First-principles data

* trigonal Mo₃TaS₇Se (space group P3m1, trigonal), arsenic substituting for sulfur (As_S) (site 3 of 7), 1 of 28 replaced: r2SCAN meta-GGA (remark: doubtful: it includes the strain energy of another functional's geometry) energy of substitution 2.41 eV